First-principles data

r²SCAN gives the (111) surface of ZrCuSiP (P4/nmm) a surface energy γ of 1.63 J m⁻². r²SCAN gives the (11-22) surface of Y5Pb3 (P63/mcm) a surface energy γ of 1.00 J m⁻². r²SCAN predicts that a (11-22) slab of Zr10Ga3Sb3 (P-62m) has a surface energy γ of 1.62 J m⁻². r²SCAN gives a (100) slab of CaAuGa (Pnma) a surface energy γ of 1.01 J m⁻². r²SCAN+D4 gives the (10-17) surface of Bi4Se3S3 (R3m) a surface energy γ of 0.47 J m⁻². r²SCAN gives a (10-13) slab of C14 VBe2 (P6_3/mmc) a surface energy γ of 2.91 J m⁻². r²SCAN+rVV10 predicts that a (100) slab of wurtzite-derived Zn2PN3 has a surface energy γ of 1.63 J m⁻². r²SCAN+rVV10 predicts that the (21-30) surface of Zr5CuBi3 (P63/mcm) has a surface energy γ of 1.43 J m⁻².